First-principles data

| crystal | case | method | remark | vertical distance above the highest heavy atom of the adsorbate-free surface [Å] |
|---|---|---|---|---|
| bare AlN(10-10) | F atom (bonded to C, and to Al of the surface; F-C 1.50 Å, F-surface Al 1.95 Å) of intact adsorbed hexafluoroacetylacetone (enol), coverage 1.08 per nm² | r2SCAN+rVV10 | at best metastable, as a reacted form is lower | 1.8 |
| β-Si3N4(0001) slab terminated by 6.0 OH and 6.0 NH per square nanometer of surface | N atom (in C11H24HfN3; bonded to 2 C and Hf; N-C 1.45 Å, N-Hf 2.12 Å) of reacted HfCp(NMe2)3 (turned into C11H24HfN3 (with H from the slab, on O)), adsorbed at an areal density of 0.67/nm² | r2SCAN+rVV10 | the surface is metastable, as it has a lower form; other products may be lower | 4.1 |
| fluorinated monoclinic HfO2(001), with 7.6 bridging F per nm² | F atom (bonded to C; F-C 1.31 Å; one of 2 alike) of intact adsorbed hexafluoroacetylacetone (enol), coverage 0.95 per nm² | r2SCAN+rVV10 | one of several forms of this termination; the surface is metastable, as it has a lower form; at best metastable, as a reacted form is lower | 1.7 |
| pristine platinum (111) substrate | O atom (in C3NiO3; bonded to C; O-C 1.13 Å) of the adsorbed product of the step Ni(CO)4 → Ni(CO)3* + CO*, adsorbed at an areal density of 0.94/nm² | r2SCAN+rVV10 | the program warned about the relaxation's electronic state; the product may have lower forms | 4.8 |